Calculated properties

CsRbPtP2 [Cmcm], element: Rb by r2SCAN+rVV10 → frequency of the softest of the zone-centre optic and cell-doubling modes from r2SCAN with van der Waals interactions 21 cm^-1
vacancy-ordered double perovskite cesium tin(IV) iodide, element: Cs by r2SCAN+rVV10 → frequency of the softest of the zone-centre optic and cell-doubling modes from r2SCAN with van der Waals interactions 14 cm^-1